Computed values

| formula | symmetry | case | theory | remark | energy of formation [eV per atom] |
|---|---|---|---|---|---|
| La3AgSiS7 | P63 | - | r2SCAN | - | -1.88 |
| Mn6Ni16Ge7 | Fm-3m | - | PBE | - | -0.21 |
| Sr2HfTiO6 | Amm2 | started as Amm2 | LDA | doubtful: it includes the strain energy of another functional's geometry | -3.58 |
| Pb2ZrTiO6 | P4/mmm | - | r2SCAN | - | -2.62 |